Calculated properties

| compound | system | functional | remark | energy of reactive adsorption from the gas phase, negative for exothermic adsorption [eV] |
|---|---|---|---|---|
| SiMe3Cl adsorbed on fluorinated anatase TiO2(001), with 4.7 terminal F per nm² | coverage 0.78 per nm², reacted: split into SiC3H9 (on F) and Cl (on Ti), 1 Si-Cl bond opened | rev-vdW-DF2//r²SCAN+rVV10 | not checked against measurements; the real surface's reconstruction is left out; other products may be lower | -0.75 |
| SiH2I2 adsorbed on GaN(0001), with OH on three in four of the top Ga atoms and H2O on the rest | coverage 0.95 per nm², reacted: split into SiOH3I (with OH from the surface, unbound) and I (on Ga), 1 I-Si bond opened | rev-vdW-DF2//r²SCAN+rVV10 | not checked against measurements; the slab has an unscreened polarization field; the surface is metastable, as it has a lower form; other products may be lower | -1.55 |
| SiMe3Cl adsorbed on hydroxylated α-Al2O3(1-102), with 4.1 terminal OH and 4.1 bridging OH per nm² | coverage 0.82 per nm², reacted: split into SiC3H9 (on O) and Cl (on Al), 1 Si-Cl bond opened | r²SCAN+rVV10 | not checked against measurements; other products may be lower | -1.82 |
| SiMe3Cl adsorbed on fluorinated wurtzite ZnO(0001), with 5.6 bridging F per nm² | coverage 0.92 per nm², reacted: split into SiC3H9F (with F from the surface, unbound) and Cl (on Zn), 1 Si-Cl bond opened | rev-vdW-DF2//r²SCAN+rVV10 | not checked against measurements; the slab has an unscreened polarization field; other products may be lower | -1.74 |
| Br2 adsorbed at the bare (-111) face of monoclinic HfO2 | coverage 0.76 per nm², reacted: split into Br (on Hf) and Br (on O), 1 Br-Br bond opened | RPBE-D3//r²SCAN+rVV10 | not checked against measurements; other products may be lower | -0.71 |
| XeF2/Si(111):Cl, with each top-layer Si bonded to a single Cl | coverage 0.87 per nm², reacted: split into Xe (unbound) and 2 × F (on Si), 2 Xe-F bonds opened | r²SCAN+rVV10 | not checked against measurements; other products may be lower | -4.89 |
| Zr(NEtMe)4 adsorbed on fluorinated rutile SnO2(110), with 4.7 terminal F and 4.7 bridging F per nm² | coverage 0.58 per nm², reacted: its Zr on 2 F, rearranged, and in the adsorbate 1 N-N bond formed | r²SCAN+rVV10 | not checked against measurements; electrons probably enter the slab's conduction band, so it's sensitive to the cell and method; depends on the slab's thickness; other products may be lower | -3.61 |
| F2 on Si0.5Ge0.5(100) where every dimer has OH on its Si atom and H on its Ge atom, these alternating sides along the row | coverage 0.82 per nm², reacted: split into 2 × F (on Si), 1 F-F bond opened | r²SCAN+rVV10 in VASP | not checked against measurements; one random arrangement of the alloy | -8.16 |